Simulation summary

We ran rVV10 on NbMoWSe6 in Cm, #8 and found that its formation energy is -0.61 eV per atom. When Hf3Zr3CoSb2 in P-62m, #189 is calculated with HSE, the formation energy is -0.59 eV per atom. We ran PBEsol+D3 on Al3InO6 in Cm (remark: doubtful: it includes the strain energy of another functional's geometry) and found that its formation energy is -2.68 eV per atom. We ran GGA-PBEsol on Fe6Al3InSi6 in P1, #1 and found that its formation energy is -0.49 eV per atom. When PbSi4O9 in P-6c2, #188 is calculated with BEEF-vdW (remark: doubtful: it includes the strain energy of another functional's geometry), the formation energy is -2.56 eV per atom. When Ba2IrCuS5O in Cm is calculated with DFT-LDA (remark: doubtful: it includes the strain energy of another functional's geometry), the formation energy is -1.24 eV per atom. We ran PET-OMat-S+D3(BJ) (machine-learned potential) on In3GaS6 in P1 and found that its formation energy is -0.66 eV per atom. When Ca4Pt3 in R-3m, #166 is calculated with GGA-PBEsol, the formation energy is -0.78 eV per atom. When SrInN in P4/nmm, #129 is calculated with r²SCAN, the formation energy is -0.61 eV per atom. We ran r²SCAN on Li4Nb4SO7 in Cm, #8 and found that its formation energy is -2.45 eV per atom. When In8Al2As8BiSb in Pm is calculated with PBEsol+D3 (remark: doubtful: it includes the strain energy of another functional's geometry), the formation energy is -0.18 eV per atom. When ordered Zr0.4Ti0.6N in Immm, #71 is calculated with r²SCAN, the formation energy is -1.88 eV per atom. When Rh2NiAl4 in R-3m, #166 is calculated with GGA-PBEsol, the formation energy is -0.81 eV per atom. When Ti10B3C3Si4 in P2/m, #10 is calculated with rMS-RPBEl (remark: doubtful: it includes the strain energy of another functional's geometry), the formation energy is -0.67 eV per atom. When MoSi3C4 in Pmm2, #25 is calculated with HSE, the formation energy is 0.14 eV per atom. We ran r²SCAN on BeZn3Te4 in P-43m, #215 and found that its formation energy is -0.54 eV per atom. We ran HSE on HfZrTi6Ge4 in Amm2 and found that its formation energy is -0.67 eV per atom. We ran r²SCAN on CaMg3CuSe5 in Imm2, #44 and found that its formation energy is -1.27 eV per atom. When Li2CdGe in Fm-3m, #225 is calculated with GGA-PBEsol, the formation energy is -0.26 eV per atom. When Hg2GeSiP4 in I-4, #82 is calculated with MACE-MPA-0+D3(BJ) (machine-learned potential), the formation energy is 0.00 eV per atom. When YAlGeO5 in Pbam, #55 is calculated with r²SCAN, the formation energy is -3.02 eV per atom. We ran GGA-PBEsol on Ta2V6Pd in Immm, #71 and found that its formation energy is -0.09 eV per atom. We ran GGA-PBEsol on Pt3CuAl2 in P4/mmm and found that its formation energy is -0.76 eV per atom. We ran GGA-PBEsol on Ti5Mn4Cu in P4/mmm, #123 and found that its formation energy is -0.26 eV per atom. We ran OFR2 on Ba4SrCa2 in R-3m, #166 (remark: doubtful: it includes the strain energy of another functional's geometry) and found that its formation energy is 0.02 eV per atom. When Cs3GaP2 in P2_1/c, #14 is calculated with revTPSS (remark: doubtful: it includes the strain energy of another functional's geometry), the formation energy is -0.47 eV per atom. We ran GGA-PBEsol on CeNiSi4 in Cmcm, #63 and found that its formation energy is -0.52 eV per atom. We ran GGA-PBEsol on K2FeRuO6 in R3m, #160 and found that its formation energy is -1.35 eV per atom. We ran HSE on Ta2SnO6 in C2/c, #15 and found that its formation energy is -2.58 eV per atom. We ran HSE on Mg4In5Ga in P-1 (remark: doubtful: it includes the strain energy of another functional's geometry) and found that its formation energy is -0.09 eV per atom. We ran r2SCAN+D3(BJ) on a sheet of In2S2Se in R-3m (1 layer) and found that its formation energy is -0.71 eV per atom. We ran HSE on BaSrAg6In in P3m1, #156 and found that its formation energy is -0.21 eV per atom.